DFT results

compound  space group  system  method  result  measured
orthorhombic CuGaSnS4  Imma  -  DFT (r2SCAN)  formation energy from the elements -0.6 eV per atom  -
orthorhombic Ac2MgS4  Pnma  -  hybrid DFT (HSE06)  V/N 31 Å³ per atom  -
NaBS2O8  P2/c  -  r2SCAN+rVV10  calculated E_gap 7.0 eV  -
tetragonal Sr2PdH2O2  I4/mmm  -  DFT (r2SCAN)  V/N 13 Å³ per atom  -
LiGaSnS4  I-4  -  HSEsol  calculated minimum direct band gap 3.40 eV; mass per unit volume 3.38 g cm⁻³  -
cubic Ag2O  Fd-3m  -  DFT (PBE)  magnetization M 0.2 μ_B/atom  -
monoclinic K2PbCl6  P2_1/c  -  DFT (r2SCAN)  V/N 30 Å³ per atom  -
orthorhombic Cs2CoAs2  Amm2  -  r2SCAN+rVV10  site magnetic moment (max.) 1.29 Bohr magnetons; magnetization 0.00 T; E(lowest non-FM order) − E(FM) -15 meV per magnetic atom  -
Rh3PtBi2Sb2  Pm  no spin  DFT (r2SCAN)  mass per unit volume 11.77 g cm⁻³; cohesive energy (E_coh) 4.32 eV per atom; DOS at the Fermi level 0.511 per eV per atom  -
Ba2AlH7  C2/c  -  DFT (r2SCAN)  magnetization M 0.0 μ_B/atom  -
orthorhombic LiTaO2F2  Cmmm  -  DFT (r2SCAN)  V/N 11 Å³ per atom  -
tetragonal Mn2Th3N6  I4/mmm  -  DFT (r2SCAN)  mass per unit volume 10.21 g cm⁻³; cohesive energy (E_coh) 6.30 eV per atom; DOS at the Fermi level 0.026 per eV per atom  -
Li5Fe3F12  P1  -  r2SCAN+U  calculated minimum direct band gap 1.15 eV  -
orthorhombic Na2AuAs  Cmcm  -  r2SCAN+rVV10  calculated E_gap 0.5 eV  -
hexagonal Nb5Si3  P6_3/mcm  -  DFT (r2SCAN)  mass per unit volume 7.02 g cm⁻³; energy above the convex hull of competing phases 107 meV/atom; cohesive energy (E_coh) 6.40 eV per atom; DOS at the Fermi level 0.51 per eV per atom  density 7.05 g/cm³ (hexagonal, stabilized by carbon, nitrogen and boron)
hexagonal ZrRh3B2  P6/mmm  -  DFT (PBE)  mass per unit volume 9.16 g cm⁻³; energy above the convex hull of competing phases 83 meV/atom; cohesive energy (E_coh) 6.61 eV per atom; DOS at the Fermi level 0.41 per eV per atom  -